Simulation summary

Compound  Symmetry  Functional  Remark  Result
TlCu₂O₄(211) slab  I4₁/a, no. 88  r2SCAN+U+rVV10  -  VBM depth below vacuum 6.17 eV
Sr₂InSbO₆  P2₁/c, no. 14  DFT (r2SCAN)  -  modulus of rigidity (G) 76 GPa; E 195 GPa
Mg₂₄HgZn₇O₃₂  P4/mmm, no. 123  the study of doping limits (r2SCAN, against HSE06's band edges)  -  n-type pinning energy below the CBM 2.45 eV; lowest Fermi level attainable by p-type doping, referenced to the VBM -0.26 eV
WNi₁₃Pd₂Al₄  P4/m, no. 83  DFT (r2SCAN)  -  bulk modulus K 211 GPa
Hf₅Sn₇O₂₄  Pmmm, no. 47  G₀W₀@r2SCAN  -  computed direct–fundamental quasiparticle gap difference (G₀W₀, electron–hole interaction neglected) 0.00 eV
SrLaAlGeO₆(310) slab  P4/nmm, no. 129  DFT (r2SCAN)  perhaps lowered by a distortion  surface energy per unit area 1.41 J/m²
Nd₇B₈C₈TeSeS₃  P1, no. 1  r2SCAN+rVV10  -  modulus of rigidity (G) 80 GPa; E 199 GPa
SrGe₄O₉  P321, no. 150  r2SCAN+U ΔSCF, scaled to measurement  -  est. first 4f-to-5d transition energy of Ce(III) in absorption 4.03 eV